When orthorhombic I4KTl3 [No. 65] is calculated with r²SCAN-L (remark: doubtful), the directionally averaged hole effective mass (harmonic mean) is 0.449 m_e.
When NbMo2Mn6Si3 [C2/m] is calculated with SevenNet-l3i5 (machine-learned potential), the lowest zone-center optical phonon frequency (negative if imaginary) is 61.06 1/cm.
We ran rVV10 on monoclinic C4H7N3Te2 [No. 14] and found that its lowest zone-center optical phonon frequency (negative if imaginary) is 19.22 1/cm.
We ran PET-OMat-S (machine-learned potential) on rhombohedral ordered Cd0.5Zn0.5Te [No. 160] (-2% isotropic strain within the (0001) plane) and found that its average volume per atom is 32.0 Å3/atom.
We ran Vashishta (force field) on keatite (SiO2) [P43212] (+2.4% shear strain between [001] and [110]) and found that its elastic strain energy is -0.551 meV atom⁻¹ and its τ is 0.252 GPa.
When cubic lithium hexahydridoplatinate(IV) (Li2PtH6) [No. 225] (under uniaxial strain of +2% in the [110] direction, other dimensions fixed) is calculated with GGA-PBEsol, the elastic strain energy is 0.467 meV atom⁻¹ and the applied uniaxial stress (σ > 0 for tension) is 1.352 GPa.
When hexagonal Au2InSb2 [No. 194] is calculated with MVS (remark: doubtful), the near-Fermi-level density of states (DOS, window half-width ≈ 0.2 eV) is 0.356 states/eV per atom.
We ran HSE on Pt5Ni2 [I4/mmm] (+0.5% uniaxial strain along [110]) (remark: doubtful: the cells may be in different spin or electronic states, so their differences needn't come from the stated change) and found that its average volume per atom is 14.2 Å3/atom.
We ran PBEsol+D3 on cubic CsN2Sb [No. 227] (at 4 GPa) and found that its computed band gap is 0.80 eV.
When tetragonal Mn4N3 [No. 139] is calculated with PBEsol+DMFT, the computed band gap is 0.00 eV.
We ran vdW-DF2 on tetragonal ordered AlAs0.8Sb0.2 [No. 82] (uniaxially strained by +1.5% along [001]) and found that its directionally averaged hole effective mass (harmonic mean) is 0.165 m_e, its elastic strain energy is 1.171 meV atom⁻¹ and its applied uniaxial stress (σ > 0 for tension) is 1.004 GPa.
We ran r²SCAN+D3(BJ) on triclinic C5H4N2O3S2 [No. 2] (-3.6% equibiaxial strain in (001), other strain components zero) and found that its electron effective mass m* is 2.09 m_e.
When Ni5Ga3 [Cmmm] is calculated with HSE, the near-Fermi-level density of states (DOS, window half-width ≈ 0.2 eV) is 0.331 states/eV per atom.
When cubic Cr3Sn [No. 223] is calculated with DFT-LDA (remark: without LO-TO splitting), the highest Γ-point phonon frequency is 307 1/cm.
When Mn2NiGaN [P4/mmm] is calculated with GGA-PBEsol, the enthalpy of formation is -0.38 eV per atom.
When tetragonal CuGa2Te4 [No. 121] (input cell in Fmm2, No. 42) is calculated with HSE, the enthalpy of formation is -0.32 eV per atom.